{"compound": "gas-phase ion-pair formation e⁻ + MeCp → C5H4⁻ (SMILES [C]1C=CC=C1) + CH3⁺ + e⁻", "system": "parent molecule: methylcyclopentadienyl radical", "method": "PBE0-D3(BJ)//ωB97X-D3(BJ)", "remark": "not checked against measurements", "thermochemical threshold energy at 0 K [eV]": 12.77}
{"compound": "the gas-phase dissociative ionization e⁻ + AsOF2 → AsF2⁺ + O + 2 e⁻", "method": "PBE0-D3(BJ)//ωB97X-D3(BJ)", "remark": "not checked against measurements", "thermochemical threshold energy at 0 K [eV]": 12.51}